Computed values

DFT (r2SCAN) predicts that the (100) surface of CuIn5Se4S4 (space group C2, #5) has a γ_surf of 0.40 J/m^2.
DFT (r2SCAN) predicts that Ca5In2Sb6 (space group Pbam) (temperature: 600, carriers: electrons, doping: 19) has a calculated SOC-corrected band gap of 0.32 eV. As measured, Ca5In2Sb6 (Ca5Ga2As6 type, Pbam) has an optical gap of 0.64 eV (optical absorption).
DFT (r2SCAN) predicts that the (310) surface of Ca3Cu4Si4 (space group Immm, #71) (remark: perhaps lowered by a distortion) has a γ_surf of 0.98 J/m^2.
DFT (r2SCAN) gives CuHg2BSe4 (space group I-4) a phonon mean free path at 50% cumulative lattice thermal conductivity at 300 K (BTE, r2SCAN) of 19.3 nm and a 4ph scattering rate Γ_4ph normalised by the total rate for heat-carrying modes at 300 K (BTE with r2SCAN force constants) of 28.0 %.
r2SCAN+rVV10 gives BiSb4S8 (space group F-43m, #216) a density ρ of 4.35 g/cm3, an energy relative to competing phases of 155 meV/atom, a crystal binding energy relative to isolated atoms of 3.13 eV atom⁻¹ and a density of states at the Fermi energy of 0.72 per eV per atom.
r2SCAN, quasi-harmonic to first order gives LuMoO4 (space group C2/c) a direction-averaged linear expansion coefficient αL(300 K) computed with the r2SCAN functional of 7.1 ×10⁻⁶ K⁻¹, a linear thermal expansivity α averaged from 300 K to 1000 K using the r2SCAN meta-GGA of 8.1 ×10⁻⁶ K⁻¹, a r2SCAN-calculated mean Grüneisen constant at 300 K of 1.32 and a (∂P/∂T)_V at 300 K (r2SCAN) of 3.57 MPa/K.
r2SCAN+rVV10 predicts that the (103) surface of K3In4Bi4 (space group Immm, #71) has a γ_surf of 0.43 J/m^2.
DFT (r2SCAN) predicts that ZnInCl3 (space group P1, #1) has a modulus of rigidity of 5 GPa and an elastic modulus of 12 GPa.
DFT (PBEsol) gives Y4Bi3Te (space group I4/mmm, #139) a net spin moment of 0.00 μB/atom.
DFT (r2SCAN) predicts that In4Sb3P (space group I-42m, #121) (carriers: holes, per-atom: 0.05) has a superconducting critical temperature Tc at a hole concentration of 0.05 per atom in r2SCAN of 0.0 K, an anisotropic Tc at a doping of 0.05 holes per atom (r2SCAN) of 0.0 K, a r2SCAN λep at a hole doping of 0.05 h⁺/atom of 0.226 and an ω_log (r2SCAN, 0.05 holes/atom) of 10.2 meV.
DFT (r2SCAN) gives pyrochlore Mn2In2O7 a modulus of rigidity of 109 GPa and an elastic modulus of 281 GPa.
r2SCAN+rVV10 predicts that Mg4ZnIn3 (space group P4/mmm, #123) has a degree of current spin polarization (negative when minority-spin dominated) of 0.00 %, a r.m.s. velocity on the Fermi surface of 13.45 10⁵ m/s, a minimum plasma frequency over all directions of 8.19 eV, a resistivity–MFP product of 8.9 10⁻¹⁶ Ω m², a best-axis ρλ product of 8.5 10⁻¹⁶ Ω m² and a worst-axis ρλ product of 9.8 10⁻¹⁶ Ω m².
r2SCAN+rVV10 predicts that the (10-11) surface of alpha-cobaltous iodide (space group P-3m1, #164) has a γ_surf of 0.31 J/m^2.
hybrid DFT (HSE06) predicts that Ag3Mo3O9(AsO4) (space group R-3m, #166) has a net spin moment of 0.00 μB/atom.
DFT (r2SCAN) predicts that the (11-1) surface of YBC (space group C2/m) has a γ_surf of 1.00 J/m^2.
DFT (r2SCAN) gives TbWC2 (space group Pnma) a bulk modulus B0 of 218 GPa.
r2SCAN, from the Fermi surface predicts that Sc2CoAl8 (space group P4/mmm, #123) has a mean intraband plasma frequency of 4.31 eV.
r2SCAN+rVV10 predicts that Bi2SbSe4 (space group C2/m, #12) has a net spin moment of 0.00 μB/atom.
DFT (r2SCAN) gives LaPtAg (space group Cmcm, #63) a mean atomic volume of 23.4 Å^3/atom.
r2SCAN+rVV10 predicts that Ag2CdSiTe4 (space group I-4) has a modulus of rigidity of 14 GPa and an elastic modulus of 38 GPa.
r2SCAN+rVV10 predicts that the (111) surface of Zr3HgO (space group Pm-3m, #221) has a workfunction of 4.20 eV.
Boltzmann equation in r2SCAN+rVV10 predicts that YSc3S6 (space group R-3, #148) has a wave-like tunneling fraction of the lattice thermal conductivity at 300 K from the Boltzmann transport equation with r2SCAN of 13.30 %, a lattice thermal conductivity anisotropy ratio κ_max/κ_min at 300 K (BTE, r2SCAN) of 1.13, a κ_lat along the lowest-conductivity axis (T = 300 K, BTE, r²SCAN) of 3.08 W m⁻¹ K⁻¹, an average relative linewidth ⟨Γ/ω⟩ at 300 K from the r2SCAN phonon Boltzmann equation of 2.16 % and an average κ_lat (r2SCAN+vdW, 300 K) of 3.21 W m⁻¹ K⁻¹.
r2SCAN+DMFT at 600 K with a fixed double counting, paramagnetic, from the conductivity under 0.5 eV gives Mn3Al2B2 (space group Cmmm) a DMFT plasma frequency from the optical conductivity below 0.5 eV of 3.26 eV.
hybrid DFT (HSE06) gives ThB2O5 (space group C2/c, #15) a calculated minimum direct band gap of 7.02 eV.